Relaxed structures from a DFT study of randomly placed Cu atoms on Ta sites in TaC (Fm-3m); 2.9 per 100 lattice sites, or 6% of the Ta sites

They can include metastable forms, forms that only their symmetry keeps from distorting, and reference structures, such as a clean host or a free molecule. Many lattices were held, and may come from another functional. Learned potentials proposed many of the starting structures, and made any amorphous part.

A periodic cell (104 C, 6 Cu and 98 Ta atoms), relaxed in PBEsol with the lattice free:
208
Lattice="6.6632 -8.8832 6.6522 -11.1018 -6.6595 0.0003 4.4458 -6.6673 -11.0971" pbc="T T T"
C -4.433 -15.575 -8.872
C -2.196 -13.325 -8.872
Ta 0.048 -13.324 -8.882
Ta -2.246 -11.126 -8.877
C -0.001 -11.103 -8.873
Ta 2.232 -11.094 -8.879
C -4.44 -11.043 -8.88
C -2.232 -8.88 -8.876
Ta -0.008 -8.873 -8.857
C 2.231 -8.879 -8.888
Ta 4.488 -8.857 -8.879
Ta 2.153 -6.66 -8.862
C 4.399 -6.676 -8.882
Cu -4.644 -13.088 -8.819
Cu 0.056 -6.664 -6.814
Cu -1.892 -18.136 -6.663
C 0.079 -17.695 -6.669
Ta -4.4 -15.56 -6.672
C -2.217 -15.519 -6.662
Ta -0.048 -15.516 -6.704
C 2.22 -15.55 -6.662
Ta -2.255 -13.285 -6.689
C -0.002 -13.334 -6.657
Ta 2.23 -13.33 -6.651
C 4.435 -13.321 -6.657
Ta 6.639 -13.284 -6.651
Ta 0.006 -11.157 -6.652
C -6.664 -11.11 -6.653
Ta -4.425 -11.109 -6.674
C -2.21 -11.083 -6.659
C 2.2 -11.097 -6.654
Ta 4.388 -11.086 -6.657
C 6.634 -11.098 -6.661
C -4.442 -8.877 -6.662
Ta -2.185 -8.852 -6.66
C 0 -8.905 -6.656
C 4.439 -8.885 -6.661
Ta 2.183 -8.85 -6.706
C 2.253 -6.665 -6.655
Ta 4.527 -6.689 -6.677
Ta 2.189 -4.49 -6.653
C -4.418 -13.325 -6.632
Ta -0.021 -17.769 -4.482
Ta -2.201 -15.561 -4.455
Ta 6.663 -15.55 -4.517
C -0.001 -15.542 -4.503
Ta 8.901 -13.311 -4.496
Ta -6.662 -11.104 -4.451
Ta 6.698 -11.093 -4.474
Ta -4.447 -8.882 -4.456
C 2.221 -8.876 -4.463
Ta -2.195 -6.664 -4.463
C 4.446 -6.663 -4.452
Ta 0.008 -4.479 -4.464
C 0.001 -19.997 -4.414
Ta 2.21 -20.02 -4.434
C -2.219 -17.761 -4.443
C 2.218 -17.774 -4.443
Ta 4.451 -17.759 -4.44
C 6.673 -17.768 -4.441
C -4.443 -15.541 -4.443
Ta 2.21 -15.544 -4.436
C 4.441 -15.545 -4.43
C 8.888 -15.545 -4.441
Ta -4.425 -13.325 -4.382
C -2.22 -13.319 -4.446
Ta -0.01 -13.341 -4.418
C 2.216 -13.32 -4.433
Ta 4.443 -13.327 -4.438
C 6.671 -13.319 -4.44
C -4.441 -11.104 -4.443
Ta -2.215 -11.09 -4.439
C 0 -11.097 -4.439
Ta 2.211 -11.077 -4.42
C 4.442 -11.1 -4.443
C -6.667 -8.879 -4.437
C -2.219 -8.878 -4.438
Ta 4.41 -8.879 -4.426
Ta 0.024 -8.843 -4.443
C -4.44 -6.661 -4.439
C 0 -6.66 -4.419
Ta 2.199 -6.689 -4.433
C 2.222 -4.441 -4.437
Cu 0.173 -15.822 -2.49
C 6.665 -15.539 -2.268
Ta 0.016 -20.039 -2.185
C -0.006 -17.829 -2.227
Ta -2.19 -17.744 -2.182
Ta 2.196 -17.7 -2.219
Ta -4.429 -15.552 -2.236
C -2.213 -15.543 -2.22
C 2.252 -15.542 -2.22
Ta 4.52 -15.538 -2.2
Ta -2.178 -13.358 -2.228
Ta 2.178 -13.398 -2.215
C -4.439 -13.326 -2.226
C -0.002 -13.288 -2.216
C 4.434 -13.322 -2.22
Ta 6.675 -13.311 -2.212
C 8.897 -13.325 -2.232
C 2.222 -11.163 -2.221
C -6.663 -11.102 -2.233
Ta -4.441 -11.108 -2.224
C -2.209 -11.1 -2.22
Ta 4.428 -11.087 -2.229
C 6.668 -11.095 -2.227
Ta 0.013 -11.027 -2.229
Cu 2.119 -9.126 -2.227
C -8.882 -8.858 -2.216
Ta -6.668 -8.865 -2.222
C -4.458 -8.88 -2.219
Ta -2.269 -8.871 -2.22
C -0.026 -8.856 -2.221
C 4.439 -8.88 -2.226
C -6.67 -6.656 -2.191
Ta -4.437 -6.663 -2.212
C -2.211 -6.666 -2.221
Ta 0.041 -6.678 -2.178
Ta 4.387 -6.692 -2.231
C 2.217 -6.632 -2.218
Ta -2.209 -4.453 -2.22
C 0.006 -4.465 -2.218
Ta 2.219 -4.388 -2.212
Ta 0.01 -2.274 -2.225
Ta -4.446 -13.334 -0.064
C -2.227 -17.77 0.001
Ta -0.011 -17.736 -0.01
C -4.44 -15.522 -0.011
Ta -2.181 -15.531 -0.022
C -0.014 -15.535 0.024
Ta 2.139 -15.542 -0.019
C 4.417 -15.542 -0.003
Ta 4.472 -13.359 -0.008
C -2.23 -13.312 -0.001
Ta -0.01 -13.346 -0.034
C 2.223 -13.322 -0.007
C 6.663 -13.29 -0.008
Ta -6.665 -11.108 -0.034
C -4.446 -11.107 0.008
Ta -2.228 -11.09 -0.003
C 0.004 -11.101 -0.008
Ta 2.232 -11.086 -0.023
C 4.447 -11.104 -0.011
Ta 6.658 -11.036 0
Ta -8.882 -8.854 0.035
C -6.665 -8.887 0.006
Ta -4.45 -8.888 0.024
C -2.218 -8.883 -0.003
Ta 0.031 -8.878 -0.022
C 2.223 -8.882 0.027
Ta 4.41 -8.869 -0.033
C -8.883 -6.662 -0.014
Ta -6.694 -6.668 0.032
C -4.445 -6.66 0.002
Ta -2.218 -6.675 0.002
C 0.008 -6.658 0.016
Ta 2.239 -6.69 -0.021
C 4.446 -6.657 0.005
C -6.665 -4.44 0.007
Ta -4.444 -4.432 0.015
C -2.214 -4.446 -0.003
Ta 0.024 -4.441 0.015
C 2.228 -4.442 0.007
Ta -2.217 -2.22 0.015
C 0.001 -2.225 0
Ta -2.227 -17.753 2.198
Ta -4.448 -15.508 2.228
C -2.222 -15.536 2.205
C -4.445 -13.321 2.196
Ta -2.246 -13.319 2.242
C -0.001 -13.325 2.217
Ta 2.222 -13.324 2.2
C 4.446 -13.329 2.212
C -6.672 -11.1 2.218
C -2.226 -11.105 2.219
Ta 0.014 -11.116 2.217
C 2.228 -11.104 2.207
Ta 4.446 -11.109 2.206
C 6.661 -11.107 2.212
C -4.445 -8.884 2.213
Ta -2.205 -8.888 2.215
C 0.007 -8.888 2.216
C 4.439 -8.884 2.213
C -2.209 -6.659 2.223
Ta -0.009 -6.666 2.224
C 2.224 -6.678 2.223
Ta 2.25 -4.489 2.246
C 0.007 -4.437 2.229
Ta -0.002 -15.534 2.265
Ta -4.479 -11.121 2.255
Ta -6.7 -8.875 2.251
Ta 2.22 -8.879 2.285
Ta 4.461 -6.654 2.281
C -4.438 -15.57 4.429
Ta -2.26 -15.537 4.396
C -2.17 -13.331 4.436
Ta 0.049 -13.33 4.45
C 2.241 -13.331 4.436
Ta -2.205 -11.126 4.436
C 0.009 -11.104 4.435
Ta 2.229 -11.116 4.431
C 4.45 -11.118 4.434
Ta -0.006 -8.881 4.446
C 2.224 -8.883 4.435
Ta 4.491 -8.9 4.434
C 4.386 -6.765 4.435
Cu -4.223 -13.108 4.6
Ta -4.421 -15.535 6.641

A periodic cell (104 C, 6 Cu and 98 Ta atoms), relaxed in PBEsol with the lattice free:
208
Lattice="-11.0904 0.0008 -6.6647 -4.4399 8.874 8.8915 4.4397 8.8756 -8.8932" pbc="T T T"
Ta -4.434 8.849 -13.316
C -6.66 8.868 -13.345
Ta -4.459 6.645 -11.05
Ta -8.864 6.723 -11.089
C -6.657 6.651 -11.112
Ta -6.698 8.877 -11.089
C -4.44 8.867 -11.096
Ta -2.187 8.865 -11.082
C -0.002 8.864 -11.144
C -6.664 11.092 -11.109
Ta -4.447 11.079 -11.109
C -8.876 11.192 -8.966
Ta -8.872 4.358 -8.92
C -6.664 4.428 -8.891
C -8.879 6.61 -8.899
Ta -6.71 6.682 -8.89
C -4.447 6.663 -8.874
Ta -2.184 6.677 -8.892
C -6.696 8.871 -8.896
Ta -4.455 8.884 -8.881
C -2.228 8.871 -8.895
C 2.273 8.868 -8.926
Ta -6.708 11.08 -8.877
C -4.444 11.085 -8.883
Ta -2.186 11.068 -8.903
C -6.656 13.311 -8.886
Ta -8.884 13.354 -8.838
Cu 0.217 9.015 -8.665
Cu -8.866 9.264 -8.478
Cu -8.909 11.292 -6.771
C -11.088 2.201 -6.666
C -6.664 2.208 -6.662
C -8.878 4.427 -6.673
Ta -6.657 4.428 -6.67
C -4.437 4.439 -6.663
Ta -2.22 4.438 -6.666
Ta -8.879 6.603 -6.706
C -11.085 6.658 -6.667
C -6.662 6.658 -6.666
Ta -4.447 6.676 -6.683
C -2.222 6.658 -6.669
Ta -0.001 6.667 -6.698
C 2.214 6.653 -6.678
Ta -11.039 8.897 -6.694
Ta -6.724 8.892 -6.678
C -4.445 8.883 -6.673
Ta -2.181 8.871 -6.688
Ta 2.204 8.868 -6.744
C -6.635 11.09 -6.667
Ta -4.388 11.096 -6.667
C -2.201 11.09 -6.674
Ta -0.011 11.105 -6.68
C 2.215 11.085 -6.694
Ta -6.716 13.319 -6.67
C -4.439 13.307 -6.665
Ta -2.168 13.31 -6.651
C -8.884 13.356 -6.661
C -6.617 15.529 -6.672
Ta -8.874 2.257 -6.607
C -8.876 8.802 -6.561
C 0.003 8.87 -6.621
Ta -11.062 13.312 -6.624
Cu -9.06 15.47 -6.556
C -4.458 2.208 -4.453
C -2.214 4.435 -4.451
C 0.007 6.646 -4.455
C -4.437 6.66 -4.458
Ta -4.424 8.887 -4.463
C -2.202 8.878 -4.452
C 2.212 8.882 -4.495
Ta -6.693 11.091 -4.475
C -4.436 11.099 -4.462
C 0.007 11.084 -4.461
Ta 2.197 11.088 -4.491
Ta -8.872 13.31 -4.476
C -2.249 13.311 -4.458
Ta -11.084 15.537 -4.46
Ta -6.689 15.531 -4.478
C -4.439 15.527 -4.455
Ta -11.086 2.205 -4.445
C -8.87 2.207 -4.419
Ta -6.649 2.207 -4.437
C -11.095 4.431 -4.442
Ta -8.877 4.433 -4.436
C -6.659 4.434 -4.447
Ta -4.44 4.432 -4.433
Ta 0.031 4.421 -4.446
C 2.21 4.452 -4.449
Ta -11.08 6.651 -4.443
C -8.871 6.651 -4.437
Ta -6.662 6.658 -4.445
Ta -2.21 6.654 -4.446
Ta 0.043 8.842 -4.376
C -11.092 8.875 -4.442
Ta -8.886 8.895 -4.426
C -6.658 8.876 -4.449
Ta -11.075 11.086 -4.449
C -8.879 11.088 -4.403
Ta -2.168 11.118 -4.436
C -11.099 13.309 -4.433
C -6.679 13.311 -4.45
Ta -4.489 13.317 -4.45
C -8.877 15.529 -4.395
Cu 0.234 13.303 -4.21
Ta -4.469 11.097 -2.254
Ta -2.195 13.313 -2.255
C -6.661 2.21 -2.221
Ta -4.438 2.179 -2.212
C -2.217 2.211 -2.235
Ta 0.033 2.203 -2.248
C -13.26 4.431 -2.24
Ta -11.059 4.431 -2.213
C -8.864 4.433 -2.211
Ta -6.662 4.434 -2.222
C -4.436 4.429 -2.242
Ta -2.211 4.443 -2.238
C 0.002 4.429 -2.226
C -11.107 6.653 -2.224
Ta -8.889 6.663 -2.201
C -6.658 6.652 -2.225
Ta -4.427 6.663 -2.238
C -2.208 6.66 -2.23
Ta 0.04 6.674 -2.225
Ta -11.128 8.893 -2.209
C -8.877 8.878 -2.207
Ta -6.648 8.872 -2.222
C -4.441 8.876 -2.229
Ta -2.251 8.882 -2.23
C 0.014 8.874 -2.224
C -11.059 11.088 -2.211
Ta -8.834 11.101 -2.162
C -6.656 11.093 -2.225
C -2.207 11.097 -2.243
Ta 0.065 11.1 -2.23
Ta -11.128 13.283 -2.222
C -8.885 13.309 -2.216
Ta -6.664 13.313 -2.223
C -4.437 13.313 -2.231
C 0.001 13.315 -2.171
C -6.675 15.528 -2.227
Ta -4.454 15.55 -2.217
C -2.218 15.525 -2.232
Ta 0.029 15.52 -2.239
Ta -4.43 4.478 -0.068
Ta -2.256 11.101 -0.064
C -4.435 2.248 -0.013
Ta -2.229 2.195 -0.025
Ta -8.861 4.422 0.021
C -6.645 4.43 0
C -2.223 4.433 -0.017
Ta -0.011 4.424 -0.002
C -8.873 6.648 0.009
Ta -6.644 6.649 -0.008
C -13.313 6.666 -0.041
Ta -11.124 6.659 0.017
C -4.428 6.665 -0.004
Ta -2.207 6.668 0
Ta -13.306 8.871 -0.013
C -11.095 8.868 0.004
Ta -8.875 8.863 0.012
C -6.659 8.87 0.002
Ta -4.441 8.87 0.002
C -2.205 8.88 -0.009
C -13.321 11.066 0.032
Ta -11.142 11.076 -0.01
C -8.88 11.093 0.015
Ta -6.633 11.092 0.007
C -4.439 11.073 -0.002
C -0.024 11.091 0
Ta -8.89 13.326 0.011
C -6.665 13.313 0
Ta -4.445 13.263 -0.02
C -2.219 13.312 -0.009
C -4.454 15.511 -0.012
Ta -2.298 15.526 -0.019
C -0.057 15.525 -0.006
C -2.223 11.093 2.133
C -4.434 4.432 2.178
Ta -2.244 4.426 2.213
Ta -8.823 6.641 2.221
Ta -4.447 6.631 2.246
C -6.636 6.651 2.223
C -2.22 6.656 2.203
Ta -15.45 8.833 2.211
Ta -11.129 8.843 2.219
C -13.298 8.88 2.226
C -8.876 8.864 2.211
Ta -6.647 8.873 2.227
C -4.427 8.874 2.227
Ta -2.212 8.891 2.234
Ta -8.894 11.079 2.202
C -6.657 11.091 2.227
C -4.441 13.312 2.215
Ta -2.23 13.299 2.245
Ta -4.423 11.098 2.26
Cu -2.072 11.094 4.14
Ta -6.617 6.628 4.449
Ta -2.24 6.581 4.385
C -4.436 6.673 4.436
C -2.225 8.848 4.446
C -11.094 8.865 4.446
Ta -8.871 8.854 4.396
C -6.651 8.87 4.443
Ta -6.714 11.089 4.448
Ta -4.408 8.939 4.456
C -4.465 11.103 4.451
Ta -6.695 8.86 6.674
C -4.44 8.864 6.667

A periodic cell (104 C, 6 Cu and 98 Ta atoms), relaxed in PBEsol with the lattice free:
208
Lattice="0.001 -8.8795 8.8837 -4.4343 8.88 8.8838 -13.3065 -2.2201 -2.2225" pbc="T T T"
C -13.288 -2.218 -0.004
Ta -11.093 -2.224 -0.007
C -8.869 -2.238 -0.012
Ta -6.652 -2.215 0.042
Ta -8.842 -0.049 -0.026
Ta -4.483 0.022 0.028
C -2.222 0.006 0.005
C -8.902 -4.454 2.197
C -13.325 -4.443 2.222
Ta -11.144 -4.449 2.216
Ta -13.31 -2.216 2.22
C -11.08 -2.231 2.212
Ta -8.812 -2.222 2.218
C -6.651 -2.22 2.22
Ta -4.487 -2.215 2.228
C -2.227 -2.214 2.23
C -13.314 0.005 2.218
Ta -11.126 -0.017 2.216
C -8.894 -0.026 2.219
Cu -6.679 -0.03 2.195
C -4.413 0.008 2.226
Ta -2.173 -0.004 2.221
Ta -8.836 2.157 2.236
Ta -4.482 2.209 2.224
C -2.22 2.219 2.235
Cu -6.633 -4.392 2.252
C -13.299 -6.663 4.445
C -8.879 -6.667 4.402
Ta -6.727 -6.634 4.443
Ta -8.846 -4.47 4.365
Ta -4.448 -4.453 4.442
C -11.082 -4.444 4.433
C -2.219 -4.41 4.441
C -13.304 -2.225 4.441
Ta -11.071 -2.224 4.429
C -8.865 -2.226 4.417
Ta -6.655 -2.239 4.399
C -4.437 -2.215 4.449
Ta -2.211 -2.166 4.449
Ta -13.302 -0.002 4.445
C -11.083 -0.006 4.431
Ta -8.837 -0.009 4.417
Ta -4.475 0.005 4.424
C -2.229 0.017 4.443
Ta -15.52 2.224 4.431
C -13.3 2.213 4.435
Ta -11.074 2.209 4.432
Ta -6.662 2.218 4.435
C -4.437 2.221 4.443
Ta -2.203 2.214 4.424
C -6.659 4.434 4.439
C -2.223 4.439 4.442
Ta -11.031 -6.665 4.453
Ta -13.302 -4.442 4.451
C -6.654 -4.444 4.475
C -6.653 0 4.478
C -8.87 2.215 4.455
C -8.861 -8.92 6.647
Ta -4.391 -6.656 6.632
Ta -2.228 -4.455 6.627
C -8.87 -4.351 6.592
Ta -8.865 -2.199 6.635
Ta -11.082 4.447 6.609
Ta -13.291 6.607 6.634
Ta -13.29 -11.093 6.658
C -13.297 -8.877 6.655
Ta -11.042 -8.854 6.65
Ta -13.351 -6.663 6.66
C -11.085 -6.669 6.651
C -6.659 -6.659 6.66
C -2.211 -6.655 6.684
Ta -11.011 -4.468 6.659
Ta -6.711 -4.459 6.731
C -13.288 -4.448 6.664
C -4.46 -4.44 6.672
Ta -13.284 -2.23 6.665
C -11.077 -2.227 6.657
C -6.659 -2.223 6.665
Ta -4.457 -2.224 6.671
C -2.223 -2.222 6.66
Ta -15.531 -0.006 6.676
C -13.302 -0.007 6.658
Ta -11.069 0.008 6.652
C -8.867 0.016 6.665
Ta -6.663 -0.001 6.715
C -4.445 0.001 6.669
Ta -2.231 -0.002 6.662
C -15.523 2.212 6.655
Ta -13.298 2.22 6.668
C -11.085 2.225 6.664
Ta -8.868 2.215 6.661
C -6.656 2.224 6.66
Ta -4.447 2.217 6.661
C -2.223 2.22 6.662
Ta -15.515 4.429 6.661
C -13.3 4.417 6.65
Ta -6.669 4.443 6.671
C -4.44 4.443 6.661
C -8.876 4.454 6.682
C -11.087 6.663 6.666
Ta -8.882 6.69 6.716
Cu -8.831 -6.308 7.019
C -8.87 -2.144 8.793
C -11.089 4.442 8.85
Ta -13.29 -8.863 8.877
C -11.074 -8.882 8.877
C -6.659 -8.878 8.851
C -13.287 -6.656 8.874
Ta -11.007 -6.655 8.859
Ta -6.695 -6.678 8.881
C -4.447 -6.652 8.878
Ta -2.224 -6.662 8.943
Cu -8.867 -4.461 8.892
Ta -13.347 -4.447 8.877
C -11.097 -4.445 8.875
C -6.65 -4.436 8.899
Ta -4.389 -4.446 8.891
C -2.219 -4.442 8.88
Ta -15.522 -2.217 8.885
C -13.289 -2.232 8.883
Ta -11.026 -2.24 8.891
Ta -6.722 -2.215 8.918
C -4.454 -2.224 8.889
Ta -2.22 -2.223 8.871
C -15.517 -0.005 8.887
Ta -13.275 -0.023 8.873
C -11.076 0.001 8.888
C -6.659 0.012 8.912
Ta -4.456 -0.007 8.891
C -2.219 -0.003 8.884
Ta -8.87 0.052 8.937
Ta -15.532 2.206 8.879
C -13.303 2.214 8.858
Ta -11.077 2.239 8.922
C -8.87 2.244 8.9
Ta -6.658 2.234 8.862
C -4.441 2.22 8.89
Ta -17.735 4.431 8.88
C -15.516 4.431 8.878
Ta -13.279 4.445 8.905
Ta -8.897 4.444 8.911
C -6.658 4.449 8.899
Ta -4.44 4.444 8.885
C -8.871 6.672 8.911
Ta -6.659 6.672 8.894
C -4.437 6.662 8.88
C -8.866 -6.733 8.971
Cu -8.873 -2.578 10.754
Ta -13.271 2.218 11.041
Ta -13.292 -6.653 11.092
C -11.075 -6.668 11.093
C -6.653 -6.638 11.11
Ta -15.539 -4.434 11.099
C -13.292 -4.44 11.087
Ta -11.014 -4.432 11.095
Ta -6.724 -4.382 11.078
C -4.461 -4.438 11.102
Ta -2.225 -4.445 11.115
C -15.534 -2.216 11.098
Ta -13.335 -2.227 11.102
C -11.069 -2.23 11.099
C -6.66 -2.199 11.122
Ta -4.396 -2.218 11.105
C -2.218 -2.219 11.102
Ta -11.053 -0.059 11.122
Ta -15.462 0.003 11.092
C -13.272 -0.008 11.097
Ta -6.691 0.01 11.133
C -4.445 0.002 11.112
C -8.869 0.053 11.121
C -15.518 2.216 11.101
C -11.09 2.206 11.109
C -6.661 2.237 11.092
Ta -4.471 2.217 11.134
Ta -8.884 2.3 11.147
Ta -6.609 4.44 11.146
C -4.424 4.433 11.111
C -8.846 4.465 11.117
C -8.866 -4.543 11.159
Ta -13.285 -4.451 13.297
C -15.522 -4.44 13.321
C -11.078 -4.441 13.3
Ta -4.456 -4.44 13.31
Ta -15.515 -2.225 13.315
C -13.294 -2.225 13.314
Ta -11.037 -2.215 13.297
Ta -6.692 -2.25 13.307
C -4.45 -2.217 13.321
C -15.522 -0.005 13.314
Ta -13.297 0.022 13.338
C -11.078 0.007 13.311
Ta -8.851 0.014 13.304
C -6.653 -0.017 13.336
Ta -4.449 0.029 13.331
C -8.896 2.234 13.328
Cu -6.705 2.202 13.311
C -4.409 2.221 13.33
Ta -4.45 4.41 13.339
Ta -8.866 -4.406 13.356
C -8.864 -2.205 13.371
C -15.509 -2.223 15.538
Ta -4.454 -2.216 15.536
Ta -11.12 0.032 15.489
Ta -6.664 0.024 15.54
C -4.436 0.002 15.545
Ta -4.47 2.222 15.526
C -6.662 -2.211 15.552
C -8.879 0.014 15.552
